Computed values

Within MACE-MPA-0 (machine-learned potential), γ-molybdenum monocarbide is found to have a formation energy of -0.08 eV/atom. Experiment gives it a formation enthalpy of -8.4 kJ/mol, or -0.0435 eV/atom (simple hexagonal, 298 K). Within PET-OMat-S (machine-learned potential), CoFe₂Ge in F-43m is found to have a formation energy of -0.17 eV/atom. InCdZn₂Ca₂Ba in R-3m (2/2 SL) was studied in DFT-HSE06 (remark: doubtful: it includes the strain energy of another functional's geometry), where its formation energy equals -0.29 eV/atom. Within DFT-HSE06, ScCo2Ga2 in I4/mmm (remark: doubtful: it includes the strain energy of another functional's geometry) is found to have a formation energy of -0.12 eV/atom. NbHfSi in Ima2 was studied in DFT-r2SCAN, where its formation energy equals -0.72 eV/atom. Within rev-vdW-DF2, VWS₄ in Cmm2 is found to have a formation energy of -0.99 eV/atom. Within DFT-r2SCAN, monoclinic BaBiO3 in C2/m is found to have a formation energy of -2.03 eV/atom. Within SevenNet-0 (machine-learned potential), Cu₂EuBaSe₂F₂ in P4mm (1/1 SL) is found to have a formation energy of -2.00 eV/atom. V₂HfAs in Cmcm was studied in DFT-PBEsol, where its formation energy equals -0.53 eV/atom. Ni₃Ir₃ZrHf in Pmm2 (1/1 SL) was studied in MACE-MPA-0 (machine-learned potential), where its formation energy equals -0.62 eV/atom. 3R-MoS2 in R3m was studied in r2SCAN+rVV10, where its formation energy equals -1.07 eV/atom. Experimentally, MoS2 (P63/mmc) has a formation enthalpy of -276.01 kJ/mol (298 K). Within DFT-HSE06, Cu₂SnIn in P-3m1 (2/2 SL) is found to have a formation energy of -0.01 eV/atom. Within DFT-PBEsol, RhAuCd4 in P4/mmm is found to have a formation energy of -0.03 eV/atom. Zr6CdIn in Pm-3 (1 + 1 superlattice) was studied in DFT-HSE06 (remark: doubtful: it includes the strain energy of another functional's geometry), where its formation energy equals -0.16 eV/atom. Within PET-OMat-S (machine-learned potential), ZnZr₂N in Cmcm is found to have a formation energy of -1.10 eV/atom. Within r2SCAN+SOC, WBC in P2/c (2/2 SL) is found to have a formation energy of 0.20 eV/atom. Within PET-OMAD-S (machine-learned potential), Hf₂C in P-3m1 is found to have a formation energy of -0.73 eV/atom. Within DFT (LDA), Cu₃MgBa₂Sb₂P₂ in Pmm2 (1/1 SL) (remark: doubtful: it includes the strain energy of another functional's geometry) is found to have a formation energy of -0.56 eV/atom. MgSr₂H₆ in P-3m1 was studied in DFT-r2SCAN, where its formation energy equals -0.54 eV/atom. IrFe₃Hf₄ in P4/mmm was studied in DFT (LDA), where its formation energy equals -0.52 eV/atom. In₄Sr₃BaP₄ in I4mm was studied in DFT-r2SCAN, where its formation energy equals -0.86 eV/atom. Within DFT-r2SCAN, KCs₅SbAs in P3m1 (2/2 SL) is found to have a formation energy of -0.47 eV/atom. Within DFT-PBEsol, NiRh₂W in I4/mmm is found to have a formation energy of -0.21 eV/atom. Within DFT-r2SCAN, RbAgC2 in P42/mmc is found to have a formation energy of 0.27 eV/atom.